compound	system	theory	net atomic charge from Bader analysis for one O atom 1.5 Å from the center of the defect [e]	net atomic charge from Bader analysis for one O atom 1.6 Å from the center of the defect [e]	2-atom average of the O net atomic charge (Bader) at 2.7 Å from the defect center [e]	2-atom average of the Zn net atomic charge (Bader) at 2.9 Å from the defect center [e]	2-atom average of the O net atomic charge (Bader) at 3.1 Å from the defect center [e]	net atomic charge from Bader analysis for one O atom 3.4 Å from the center of the defect [e]
zinc oxide (ZnO)	defect pair of a zinc-site vacancy and a tin atom occupying a zinc lattice site, net charge 0 e	r2SCAN meta-GGA	-1.23	-1.27	-1.27	1.26	-1.24	-1.29